Simulation summary

DFT (r2SCAN) run on HfSn2S6, 2D form, +4.8% biaxial strain in its plane finished: ionization energy = 7.06 eV